Compound, Symmetry, System, Functional, Result
CuNi₉Fe₂, "P4/mmm, No. 123", -, PBEsol, electronic density of states near the Fermi level (within about 0.4 eV) 0.913 states/eV per atom; spin polarisation in the vicinity of the Fermi level -54.88 %; largest local magnetic moment (spin contribution) 2.794 Bohr magnetons
Ti2W2CoPt3Si8, C2/m, at 4 GPa, PBEsol, electronic density of states near the Fermi level (within about 0.4 eV) 0.452 states/eV per atom
Ga₂SbNAs₂, "P3m1, No. 156", -, HSE06, electronic density of states near the Fermi level (within about 0.4 eV) 0.222 states/eV per atom
Ni₈LaCaSr₂, "R3m, No. 160", -, vdW-DF-cx, electronic density of states near the Fermi level (within about 0.4 eV) 0.794 states/eV per atom
PdNbSi, "Pnma, No. 62", +2.4% isotropic strain within the (010) plane, r2SCAN+SOC, electronic density of states near the Fermi level (within about 0.4 eV) 0.521 states/eV per atom
Sn₃TiS₂Se₄Te₂, "P3m1, No. 156", -, r2SCAN+D3(BJ), electronic density of states near the Fermi level (within about 0.4 eV) 0.366 states/eV per atom
MgMn₂O₄ (magnesium manganite), "Fd3̄m, No. 227", cell parameters taken from MgNi₂O₄, PBEsol, electronic density of states near the Fermi level (within about 0.4 eV) 0.574 states/eV per atom; spin polarisation in the vicinity of the Fermi level -80.70 %; largest local magnetic moment (spin contribution) 1.922 Bohr magnetons
In2Se, Pnnm, at 8 GPa, HSE06, electronic density of states near the Fermi level (within about 0.4 eV) 0.228 states/eV per atom